Calculations on cubic CaO(100) covered by tetragonal V<sub>5</sub>Si<sub>3</sub>(110), coincidence cell 2 with r²SCAN+rVV10 (remark: this method failed a lab check: work of separation) yield a separation work of 1.42 J/m².
With r²SCAN+rVV10 with HSE06 band edges, we obtain for a tetragonal ThSiO<sub>4</sub>(110)/orthorhombic CdP<sub>2</sub>(010) stack a VBO (ThSiO<sub>4</sub> − CdP<sub>2</sub>) of -3.91 eV and a CBO (ThSiO<sub>4</sub> − CdP<sub>2</sub>) of 0.776 eV.
Calculations on cubic Si(110) covered by orthorhombic YScO<sub>3</sub>(100) with r²SCAN+rVV10 yield a separation work of 1.53 J/m², a closest atomic contact across the interface of 1.73 Å and an interface dipole of -2.77 eV.
With r²SCAN+rVV10 with HSE06 band edges, we obtain for a cubic SrTiO<sub>3</sub>(100)/orthorhombic BaTiO<sub>3</sub>(100) stack a VBO (SrTiO<sub>3</sub> − BaTiO<sub>3</sub>) of 0.0893 eV and a CBO (SrTiO<sub>3</sub> − BaTiO<sub>3</sub>) of -0.0905 eV. Measurements on the interface of SrTiO3 with BaTiO3 find a valence band offset of 0 eV (in size).
With r²SCAN+rVV10 with HSE06 band edges, we obtain for P4/nmm LaOF(101) on Cmm2 V2MoO8(010) a VBO (LaOF − V<sub>2</sub>MoO<sub>8</sub>) of 0.233 eV and a CBO (LaOF − V<sub>2</sub>MoO<sub>8</sub>) of 4.68 eV.
Calculations on rhombohedral Bi<sub>2</sub>Te<sub>3</sub>(0001) covered by cubic Cu(111) with r²SCAN+rVV10 (remark: this method failed a lab check: work of separation) yield a separation work of 1.08 J/m².
Calculations on Im-3m W(110) on Im-3m Mo(110) with r²SCAN+rVV10 yield a separation work of 7.23 J/m², a closest atomic contact across the interface of 2.73 Å and a V<sub>CPD</sub> of 0.300 eV.
With HSE06 with spin-orbit coupling where it matters, at 300 K, we obtain for CdBeS<sub>2</sub> (cadmium beryllium sulfide) [Pna2<sub>1</sub>, no. 33] a valence-band DOS effective mass m<sub>d</sub>* from HSE06 of 1.08 m_e.